Calculated properties

RhNi3Al4 (space group P4/mmm) by r2SCAN+SOC => electronic DOS in a window of about ±0.4 eV centered on the Fermi energy 0.403 states/eV per atom
tetragonal ordered YTe₀.₅Se₀.₅ (space group #99), neutral selenium-site vacancy (VSe), 32-atom cell by r2SCAN+SOC => electronic DOS in a window of about ±0.4 eV centered on the Fermi energy 0.483 states/eV per atom
NiB (space group Cmcm), Se substituting for B, 1 in 12 by r2SCAN-L => electronic DOS in a window of about ±0.4 eV centered on the Fermi energy 0.413 states/eV per atom
hexagonal Fe₆AlGaSi₄ (iron aluminum gallium silicide) (space group #191) by HSE06 => electronic DOS in a window of about ±0.4 eV centered on the Fermi energy 0.241 states/eV per atom, degree of spin polarisation around EF -24.59 %, maximum local spin moment 2.381 μ_B
Sr2IrCu3Ga4 (space group P-4m2), neutral Ga interstitial, 30-atom cell by PBEsol => electronic DOS in a window of about ±0.4 eV centered on the Fermi energy 0.442 states/eV per atom
orthorhombic SrCu₂O₃ (strontium copper oxide) (space group #59), calcium atom occupying a strontium lattice site (CaSr), 1 in 8 by PBEsol => electronic DOS in a window of about ±0.4 eV centered on the Fermi energy 0.301 states/eV per atom
W6Co3NiAl6 (space group P-6) by HSE06 => electronic DOS in a window of about ±0.4 eV centered on the Fermi energy 0.523 states/eV per atom
cubic Pd-In compound Pd₃In₇ (space group #229) by PBEsol => electronic DOS in a window of about ±0.4 eV centered on the Fermi energy 0.226 states/eV per atom
WTiSiGe3 (space group C2), neutral W vacancy, 36-atom cell by HISS => electronic DOS in a window of about ±0.4 eV centered on the Fermi energy 0.274 states/eV per atom
trigonal CsRbHgF₆ (cesium rubidium mercury fluoride) (space group #156) by M11-L (remark: doubtful: the average over energy may be far from the value at the Fermi level itself, and can even change the other way) => electronic DOS in a window of about ±0.4 eV centered on the Fermi energy 0.606 states/eV per atom
tetragonal HfAgGe₂ (hafnium silver germanide) (space group #129), aluminum atom occupying a germanium lattice site (AlGe) (next to 4 Ge and 4 Hf), 1 in 16 by r2SCAN+SOC => electronic DOS in a window of about ±0.4 eV centered on the Fermi energy 0.387 states/eV per atom
rhombohedral NbSn₂S₆ (niobium tin sulfide) (space group #148), neutral tin self-interstitial (Snᵢ), 36-atom cell by vdW-DF => electronic DOS in a window of about ±0.4 eV centered on the Fermi energy 0.281 states/eV per atom